Computed values

## CrIr5 (space group Amm2)
DFT (PBEsol) results
electronic density of states near the Fermi level (within about 0.4 eV): 0.895 states/eV per atom

## PdNiGe (space group P4/nmm), Ga substituting for Ni, 12.5% Ga
TM results
electronic density of states near the Fermi level (within about 0.4 eV): 0.423 states/eV per atom

## BaAgBi (space group P6_3/mmc), (11-20) surface plane, 4.9 Å film
DFT (PBEsol) results
surface formation energy: 0.6 J/m2

## TaMo3Si2Ge6 (space group Pm), Ti on the Mo site (TiMo) (next to 5 Ge and 4 Si), 1 in 6
MVS results
electronic density of states near the Fermi level (within about 0.4 eV): 0.323 states/eV per atom

## PtAgCu2 (space group I4/mmm), (100) surface plane, 8.0 Å film
HSE03 results
remark: doubtful
electronic density of states near the Fermi level (within about 0.2 eV): 0.279 states/eV per atom

## TaNb2SiC4 (space group P3m1), neutral vacant Ta site (VTa), 32-atom cell
HSE06 hybrid DFT results
electronic density of states near the Fermi level (within about 0.4 eV): 0.297 states/eV per atom

## BaYNO (space group Pca21), (010) surface, 8.4 Å film
r²SCAN+rVV10 results
electron affinity (EA): 0.9 eV

## Hf2MoZn2 (space group Cmmm), (100) surface plane, 7.3 Å film
r²SCAN+SOC results
remark: doubtful
electronic density of states near the Fermi level (within about 0.2 eV): 1.005 states/eV per atom

## TaMo (space group C2/m)
DFT (PBEsol) results
formation energy per atom: -0.2 eV/atom

## Mg3YCu3 (space group P6_3/m)
r²SCAN+SOC results
electronic density of states near the Fermi level (within about 0.4 eV): 0.435 states/eV per atom

## CrSi (space group P4/nmm), (001) surface, 10.3 Å film
PET-OMat-S (machine-learned potential) results
surface formation energy: 3.4 J/m2

## InSiCN (space group P3m1)
r2SCAN meta-GGA results
VRH shear modulus G: 105.0 GPa
Young's modulus E in the Hill approximation: 262.7 GPa
elastic modulus C11: 322.5 GPa
elastic modulus C12: 94.86 GPa
elastic modulus C13: 79.22 GPa
elastic modulus C33: 439.7 GPa